GaNaGeO4 [I-4, tetragonal], point defect F_i[0], relative to the pure elements, supercell of 35 atoms by r2SCAN+D3(BJ) => ΔE_f -0.28 eV
Sr3GeO5 [P-43m, cubic], point defect V_Ge[0], relative to the pure elements, supercell of 36 atoms by MACE-MPA-0+D3(BJ) (machine-learned potential) => ΔE_f 10.18 eV
NbScGe [I4/mmm, tetragonal], point defect V_Sc[0], relative to the pure elements, supercell of 30 atoms by PBEsol => ΔE_f 3.46 eV
Cd3Pb3S5Se [P1, triclinic], point defect V_Cd[0] (site 2 of 3), relative to the pure elements, supercell of 24 atoms by HSE06 (remark: doubtful: it includes the strain energy of another functional's geometry) => ΔE_f 2.54 eV